DFT results

trigonal RbLiZrF6 (P312)
functional: LDA
formation enthalpy: -3.84 eV/atom

monoclinic Cs2Ge2BrCl5 (Cm)
functional: GGA-PBEsol
formation enthalpy: -1.34 eV/atom

monoclinic Sc2InAl3As6 (Pm)
functional: GGA-PBEsol
formation enthalpy: -0.53 eV/atom

monoclinic Sr2ZnNBi (P2_1/m)
functional: r²SCAN+D3(BJ)
remark: doubtful: it includes the strain energy of another functional's geometry
formation enthalpy: -0.85 eV/atom

niobium germanium carbide MAX phase (P6_3/mmc)
functional: MS-PBEl
formation enthalpy: -0.59 eV/atom

tetragonal BaCu2AsP (I4mm)
functional: LDA
formation enthalpy: -0.56 eV/atom

monoclinic Nb2S3Se (Pm)
functional: rVV10
formation enthalpy: -1.08 eV/atom

monoclinic K2TlIn3Br6 (C2)
functional: PET-OMat-S (machine-learned potential)
formation enthalpy: -1.19 eV/atom

trigonal ZrW5N6 (P-3m1)
functional: r²SCAN
formation enthalpy: -0.14 eV/atom

triclinic Ga2AsPSe6Te2 (P1)
functional: vdW-DF-cx
remark: doubtful: it includes the strain energy of another functional's geometry
formation enthalpy: -0.14 eV/atom

orthorhombic Zr3NiN (Cmcm)
functional: PET-OMat-S (machine-learned potential)
formation enthalpy: -0.98 eV/atom

trigonal NbW2RuN4 (P3m1)
functional: PET-MAD-S 1.6 (machine-learned potential)
formation enthalpy: -0.37 eV/atom

Li4SrAs2 (R-3m)
functional: GGA-PBEsol
formation enthalpy: -0.87 eV/atom

monoclinic In4AlBi3Sb2 (C2)
functional: HSE
remark: doubtful: it includes the strain energy of another functional's geometry
formation enthalpy: -0.13 eV/atom

HfSn4S10 (C2/m)
functional: rMS-RPBEl
remark: doubtful: it includes the strain energy of another functional's geometry
formation enthalpy: -0.52 eV/atom

chalcopyrite-ordered Ga2AsSb
functional: GGA-PBEsol
formation enthalpy: -0.21 eV/atom

tetragonal Ni6SiAs (P4/mmm)
functional: PET-OMat-S (machine-learned potential)
formation enthalpy: -0.30 eV/atom

tetragonal gallium phosphate (I-4)
functional: r²SCAN
formation enthalpy: -2.35 eV/atom
measured: GaPO4 (trigonal, P3121): formation enthalpy -1413 kJ/mol

In3BP2Sb2 (Cm)
functional: OFR2
formation enthalpy: 0.05 eV/atom

TaSi3C4 (P3m1)
functional: RPA@r²SCAN
formation enthalpy: -0.11 eV/atom

CsBe2Cl5 (C2)
functional: GGA-PBEsol
formation enthalpy: -1.68 eV/atom

La2Rh3Ge (R-3m)
functional: HSE
formation enthalpy: -1.01 eV/atom

tetragonal LaPt2Sn2 (I4/mmm)
functional: MACE-MPA-0 (machine-learned potential)
formation enthalpy: -0.84 eV/atom

tetragonal La2ScAg (P4mm)
functional: N12
formation enthalpy: -0.05 eV/atom